DFT results

compound & space group & functional & inverse range of the screening [Å⁻¹] \\
\hline
CaB$_2$S$_4$ & I$\bar{4}$, no. 82 & a fit to the RPA's screening (on r2SCAN's bands) & 1.31 \\